First-principles data

Crystal & Symmetry & Functional & K_0 [GPa] \\
\hline
Ba8 Mg1 & #139 & PET-MAD-S 1.6 (machine-learned potential) & 10 \\
Ge2 Ni4 Si2 Zr3 & #71 & r²SCAN & 172 \\
Ag12 Bi1 Sb1 Sn2 & #139 & PET-OMAD-S (machine-learned potential) & 91 \\
Mo6 Nb5 Ta1 & #71 & PBEsol & 236 \\
Al1 N2 Y1 & #33 & PBEsol & 152 \\
Co2Pt4CuAl & Cm & EAM (force field) & 215 \\
Fe1 Hf4 Si1 & #124 & PBEsol & 133 \\
ZrTiAs2 & P63mc & PET-MAD-S 1.6 (machine-learned potential) & 108 \\
ZrTaAg & P4/nmm & EAM (force field) & 129 \\
As2 Ti6 Zn1 & #189 & MACE-MPA-0 (machine-learned potential) & 155 \\
Ag2 Co1 Cu1 & #156 & PBEsol & 147 \\
Co3 Ge3 Pd1 Si1 & #8 & SevenNet-l3i5 (machine-learned potential) & 147 \\
Mo1 Ni3 & #194 & PBEsol & 255 \\
Cl6 Li1 Rb1 Sn1 & #149 & SevenNet-0 (machine-learned potential) & 14 \\
Sb3 Sc2 Y3 & #193 & PBEsol & 76 \\
Au1 Ni2 Sb2 Sn2 & #166 & SevenNet-0 (machine-learned potential) & 82 \\